| crystal | system | theory | remark | result |
|---|---|---|---|---|
| amorphous InGaZnO4 | O atom (bonded to 1 Ga and 2 Zn; 1.81 Å from the defect) at interstitial H (charge +1; as a hydroxyl; nearest metals Zn at 2.3 Å, Zn at 2.6 Å, Zn at 2.6 Å, Zn at 2.7 Å and Ga at 2.8 Å) | LAK on r2SCAN geometries | such values missed their lab check; a learned potential made the glass; the sign means little, as η is near 1 | ¹⁷O quadrupole coupling C_Q (eQV_zz/h) -4.93 MHz |
| a-In-Zn-O (cation ratio In:Zn = 1:3) | O atom (neighbours Zn at 1.91 Å (which has 3 O), Zn at 2.00 Å (4 O), Zn at 2.01 Å (4 O), In at 2.14 Å (5 O); 3.08 Å from the defect) at an O vacancy (charge +2; the missing O was bonded to 2 In and 2 Zn; nearest metals In at 2.2 Å, Zn at 2.5 Å, Zn at 2.5 Å, In at 2.7 Å and In at 3.2 Å) | LAK on r2SCAN geometries | such values missed their lab check; a learned potential made the glass | ¹⁷O quadrupole coupling C_Q (eQV_zz/h) 2.15 MHz; quadrupole asymmetry parameter η 0.66 |